HSE06-D3(BJ)//r2SCAN+rVV10 with a CCSD(T) cluster correction run on α-cristobalite SiO₂(101) with 4.9 NH₂ per 100 Å², etch step (*O)3Si(NH2) + HF(g) + H2O(g) → (*O)3SiF + H2O(g) + NH3(g) (HF replacing NH2, with H2O as the proton's relay), simulation box with 1.63 nm² in-plane area (remark: not checked against measurements; the surface is metastable, as it has a lower form) finished: coadsorption energy E_coads of both reactant molecules (negative = bound) = -1.15 eV, E(separated products) − E(separated reactants) = -0.69 eV, energy change on forming the adsorbed products from the separated reactants = -1.51 eV, E_des (both gaseous products together) = 0.82 eV